* ferroelectric Pca2_1 Hf0.5Zr0.5O2(001) film sandwiched between Ta-terminated TaN(111) electrodes under short-circuit conditions, 8 cation planes thick, ordered alloy, rock-salt TaN strained to fit the film, abrupt single-domain model, polarization counted from cubic fluorite, with 1/2 O removed and 1/2 N added for each outermost cation at its top interface, polarized toward the top interface, at the interface that the polarization points away from: r²SCAN+rVV10 (remark: not checked against measurements; an electrode reconstructed) areal density of O(film)–Ta(electrode) contacts 22.7 per nm², minimum d(O–Ta) across the interface (film O, electrode Ta) 2.12 Å, mean contact distance between the film's oxygen and the electrode's tantalum atoms 2.18 Å, areal density of Zr(film)–Ta(electrode) contacts 13.9 per nm², minimum d(Zr–Ta) across the interface (film Zr, electrode Ta) 2.88 Å, mean contact distance between the film's zirconium and the electrode's tantalum atoms 3.43 Å